{"compound": "Au(001)/Mo2C(101) interface", "method": "r2SCAN+rVV10", "interfacial work of separation [J/m^2]": 3.08, "Wad (capped at 2γ_metal) [J/m^2]": 2.79, "contact angle (CA) [°]": 0, "interfacial spacing d [angstrom]": 1.78}
{"compound": "zircon-type ZrSiO4(100)/tetragonal Bi2O2Se(101)", "method": "r2SCAN+rVV10", "interfacial work of separation [J/m^2]": 0.335, "d_min (film–substrate) [angstrom]": 2.72, "potential step due to the interface dipole [eV]": -0.0145}
{"compound": "tetragonal TiAl(110)/cubic GaAs(110), fit 2", "method": "r2SCAN+rVV10", "remark": "this method failed a lab check: work of separation", "interfacial work of separation [J/m^2]": 1.78}
{"compound": "cubic HoTe(100)/orthorhombic Sb2Se3(100)", "method": "r2SCAN+rVV10", "remark": "this method failed a lab check: work of separation", "interfacial work of separation [J/m^2]": 0.790}